DFT results

Compound	Space group	System	Theory	Remark	Result
Si₂(CN₂)N₂	#41	-	HSE	-	net magnetization 0.0 μB/atom
Sr₆ZnFe₂WO₁₄	#5	-	r2SCAN+U	-	computed direct gap Eg^dir 0.26 eV
Ra₂InSb₂F	#132	-	r2SCAN+rVV10	-	K0 36 GPa
TmHfN₂(101̄2) surface	#194	-	r²SCAN	-	workfunction 3.5 eV
CdZnAs₄	#14	-	HSE	-	computed VBM–CBM gap 0.9 eV
BaAl₂Si₃S₁₀	#124	-	r2SCAN+rVV10	with most of the surface rearranged	mean specific surface energy of the Wulff polyhedron 0.35 J/m2; dominant facet family's share of the equilibrium crystal shape (ECS) area 44 %; flatness of the equilibrium crystal habit 1; elongation of the equilibrium crystal shape 3.34; sphericity of the Wulff shape 0.79; ΔEf (5 nm particle) -1.066 eV/atom
La₂₃RuO₂₄(O₂)₁₂	#6	-	PBE0	the magnetic order is undecided	maximum local moment m_max 1.75 μB; magnetization 0.03 T
Mo₄Ni₆AlSi	#166	-	r²SCAN	-	cell volume per atom 12 Å³/atom
NaHf₅S₈	#10	-	r²SCAN	-	cell volume per atom 21 Å³/atom
Ba₃Ir₇O₁₈	#166	-	r²SCAN	-	cell volume per atom 15 Å³/atom
Zn6Ga5SbSe16	P-4	-	r2SCAN+rVV10	-	computed VBM–CBM gap 0.3 eV
Tl2GeO3	P-1	(001) surface	r²SCAN	-	surface energy σ 0.2 J/m2
Sm₂BiSb	#166	-	r²SCAN	-	cell volume per atom 32 Å³/atom
Tm2Re3Si4	P21/c	-	r²SCAN	-	cell volume per atom 16 Å³/atom
GdTiNbO₆	#14	-	r²SCAN	-	E_f -3.4 eV/atom
Hf₂N₃H₂	#166	-	r2SCAN+D4	-	computed VBM–CBM gap 0.0 eV
Ba₂MgTeO₆	#225	-	r²SCAN	-	volumetric mass density 6.44 g/cm³; E_compound − E_competing phases -77 meV/atom; cohesive energy 5.03 eV/atom
Mg₁₁V₁₀O₂₁	#12	-	r²SCAN	-	maximum local moment m_max 2.13 μB; magnetization 0.00 T; E(lowest non-FM order) − E(FM) -285 meV per magnetic atom
Co₈Al₇(123) surface	#83	-	PET-MAD, on structures that it relaxed and DFT didn't	on (123), next to Co	N₂ dissociation barrier starting from the gas-phase molecule, with energies and relaxed structures from a machine-learned interatomic potential 0.60 eV; activation energy for N₂* dissociation (ML potential energies and geometries) 1.16 eV; transition-state energy ETS for dissociative adsorption of N₂ (ML force field for both relaxation and energies) 0.60 eV; N₂ dissociation final-state energy EFS (adjacent fragments, ML potential energies and geometries) -2.34 eV
KWO₃	#194	-	r²SCAN	-	shear modulus μ 71 GPa; elastic modulus 185 GPa
2H-CuAlO2	P63/mmc	-	the study of doping limits (r2SCAN, against HSE06's band edges)	-	Fermi-level limit for hole doping, measured upward from the top of the valence band -1.51 eV; CBM energy minus n-type Fermi-level pinning energy 1.28 eV
AgMgZnAlTe₄	#82	-	HSE	-	computed VBM–CBM gap 2.4 eV
LiAlSi₂C₃	#36	-	r²SCAN	-	E_f -0.1 eV/atom
Ni₃Ir₂Cu₂Pb	#129	-	r²SCAN	-	shear modulus μ 38 GPa; elastic modulus 102 GPa